low-density a-InGaZnO$_{4}$ (ρ = 5.53 g/cm³), Ga atom (bonded to 4 O at 1.84 to 1.87 Å) (the lower in coupling of 2 such), quenched sample no. 4, free of defects by r2SCAN with semicore states (remark: such values missed their lab check; a learned potential made the glass) → ⁷¹Ga C_Q -13.0 MHz
bare Ru(0001) slab, O atom (in O3Ru; bonded to Ru) of the adsorbed product of the step RuO4 → RuO3* + O*, adsorbed at an areal density of 0.99/nm² by r2SCAN ΔSCF on r2SCAN+rVV10 geometries (remark: its lab check passed, but had no case like this; the product may have lower forms) → E$_{B}$(O 1s) (E$_{F}$ = 0, calibrated to one experimental line) 529.42 eV
a-HfO$_{2}$ (6.7 OH/nm²), bis(2,4-dimethylpentadienyl)ruthenium adsorbed, supercell area of 1.19 nm² by transition-state theory on ωB97M-V//r2SCAN+rVV10 (remark: not checked against measurements; one patch of a glass that a learned potential made) → Arrhenius activation energy for molecular desorption (250 °C) 1.52 eV, log10 of the rate coefficient for molecular desorption in s⁻¹ at 150 °C -0.2, log10 of the rate coefficient for molecular desorption in s⁻¹ at 250 °C 3.2, log10 of the rate coefficient for molecular desorption in s⁻¹ at 350 °C 5.6, log10 of the rate coefficient for molecular desorption in s⁻¹ at 450 °C 7.2
elementary step *EtCp → *cyclo[C(CH$_{2}$CH$_{2}$)CHCHCHCH] + *H over Mo(110) by RPBE//rev-vdW-DF2 → transition-state energy relative to the adsorbed reactant 0.99 eV
an adlayer of NH3 on Cu(111), 0.9 nm² cell by rev-vdW-DF2 → WF at 1.1 per nm² 4.05 eV, mean Bader charge per adsorbate at 1.1 per nm² 0.11 e, WF at 2.2 per nm² 3.35 eV, mean Bader charge per adsorbate at 2.2 per nm² 0.07 e, WF at 3.3 per nm² 2.92 eV, mean Bader charge per adsorbate at 3.3 per nm² 0.04 e
amorphous SiO2 with 4.1 OH per nm², RuO4 adsorbed on a full inhibitor layer of octylphosphonic acid (bound by OctPO3H2 + OH* → PC8H18O3* + H2O; 4.1 per nm²), 1.45 nm² cell by HSE06-D3(BJ)//r2SCAN+rVV10 (remark: not checked against measurements; one patch of a glass that a learned potential made; the slab has a lower form) → molecular ΔE$_{ads}$ (negative for binding) -0.62 eV
Ru(cyclo[CH2CHCHCHCHCH])(C6H6) adsorbed on Ru/Si-terminated CsCl-type RuSi(110) by rev-vdW-DF2 → minimum bond length from adsorbed-species ruthenium to surface silicon 2.35 Å, minimum Ru-Ru bond length between adsorbate and surface 2.72 Å, minimum bond length from adsorbed-species carbon to surface ruthenium 2.30 Å, max. Ru-C bond length (adsorbate) 2.38 Å, max. C-C bond length (adsorbate) 1.53 Å
amorphous oxide with a metal composition of In:Ga:Zn = 2:3:1, O atom (bonded to 1 In and 2 Ga; to 1 In and 3 Ga without the defect; 2.50 Å from the defect) at interstitial H (charge -1; as H on metal; nearest metals Ga at 1.5 Å, Ga at 1.9 Å, Ga at 3.1 Å, Ga at 3.6 Å and In at 3.8 Å) by r2SCAN (remark: such values missed their lab check; a learned potential made the glass; usually not the lowest form at this charge; includes a lasting rearrangement of the glass) → oxygen-17 quadrupolar coupling C_Q 2.62 MHz, quadrupolar asymmetry parameter η$_{Q}$ 0.28
SiH$_{3}$(NiPr$_{2}$) on Si(100)-(2×1) with each dimer atom capped by a single Cl, adsorbed as the whole molecule, 0.85 per square nanometre by r2SCAN+rVV10 → deformation energy of the surface 0.00 eV, molecular deformation energy on adsorption 0.00 eV, E$_{int}$ between the deformed adsorbate and surface -0.42 eV, nonlocal vdW term of the adsorption energy -0.32 eV
subsurface Si interstitial in NiAl(110) (Al/Ni termination), 1.4 Si nm⁻², minimum-energy site for 2.15 Å ≤ depth ≤ 4.3 Å by rev-vdW-DF2 (remark: metastable, as a structure with a displaced host atom lies over 1 eV lower) → height of Si relative to the top atomic plane of the clean surface -4.31 Å, distance between Si and the closest Ni atom 2.06 Å, distance between Si and the closest Al atom 2.29 Å, Bader charge of the silicon atom -0.62 e
thermal atomic layer deposition of PtSi from sequential Pt(PF$_{3}$)$_{4}$ and SiH$_{3}$N(CH$_{3}$)$_{2}$ pulses on the silicon-terminated PtSi(011) surface (lattice parameters b < a < c), doses: 10 Pa for 2 s then 100 Pa for 10 s, with 5 s purges by a mean-field microkinetic model on RPBE//rev-vdW-DF2 (worse than guessing on published processes) (remark: this model missed its lab check; growth from the precursor alone may be false; saturation is unsure, as dense layers rebuild the surface; no growth of PtSi; that may be false, as this functional puts deposition too far uphill) → net Pt loading per cycle at T = 100 °C 0.00 atoms/nm², net Si loading per cycle at T = 100 °C 0.00 atoms/nm², net Pt loading per cycle at T = 200 °C 0.00 atoms/nm², net Si loading per cycle at T = 200 °C 0.00 atoms/nm², net Pt loading per cycle at T = 300 °C 0.00 atoms/nm², net Si loading per cycle at T = 300 °C 0.00 atoms/nm²
Si$_{4}$O$_{5}$N$_{2}$ layer on the (001) surface of silicon, Si atom (bonded to 2 O at 1.63 to 1.64 Å, 1 N at 1.72 Å and 1 Si at 2.34 Å; 4.4 Å from the defect's centre; 0.9 Å into the amorphous Si4O5N2 from the interface) at interstitial H (charge -1; 1.4 Å into the Si from the interface) in a stack by HSE06 ΔSCF (remark: atoms' shifts narrowly missed their lab check; one small model of the interface; the frozen core made Si's shifts 12% too large in test molecules; includes this model's interface dipole) → Si 2p CLS vs. the average BE inside defect-free Si 1.59 eV
c-boron nitride, boron monovacancy (V_B), 1×10²⁰ cm⁻³ of defects in the -3 charge state, neglecting phonon-carrier scattering by r2SCAN + T-matrix and Boltzmann transport (remark: this method missed its lab check on dopants that give free carriers; the defect's scattering is probably a little low; a lower structure may have been missed; this charge state may not be the stable one) → drop in κ$_{lat}$ at T = 300 K 46 %, 1/κ$_{defective}$ − 1/κ$_{pristine}$ at 300 K 1.0 m K/kW
alpha-Al2O3 (space group R-3c), vacancy of Al next to interstitial H, in its lowest form at each charge by r2SCAN (remark: the spin is unsure; the supercell may bias an open shell's anisotropy; not checked against measurements) → dE_f/dε for biaxial strain in the (001) plane, tension positive, q = 0 -33 meV/%, lowest slope of formation energy vs. tensile strain among defect orientations, uniaxial stress along [100], charge 0 -21 meV/%, strain sensitivity of the defect formation energy under [100] uniaxial tensile stress, signed maximum over orientations (q = 0) 5 meV/%